Computed values

triclinic Fe₂BaP₂O₈ (No. 2), uniaxial strain ∥ [010]: +2.4%, transverse dimensions constant by PBE -> magnetic moment 0.6 μB per atom
tetragonal MnCaSO₂ (No. 123) by WC -> magnetic moment 0.0 μB per atom
Fe2CoPd (P4/mmm), -3.6% uniaxial strain along [001] by PBE -> magnetic moment 1.9 μB per atom
hexagonal VKTeO₄ (No. 173) by r2SCAN -> magnetic moment 0.3 μB per atom